Calculated properties

## gas-phase dissociative electron attachment e⁻ + MeNHNH2 → CH3NHNH⁻ + H, parent molecule: methylhydrazine
PBE0-D3(BJ)//ωB97X-D3(BJ) results
remark: not checked against measurements
thermochemical threshold at 0 K: 3.55 eV

## surface step Si3H8(ads) → SiH3SiH2(ads) + SiH3(ads) on CsCl-structured RuSi(110) with mixed Ru/Si termination
rev-vdW-DF2 results
remark: this method missed its lab check; the barrier may be too low, as DFT didn't follow the whole path; it probably has a faster way to split
apparent activation energy relative to the gas-phase reactant: -2.69 eV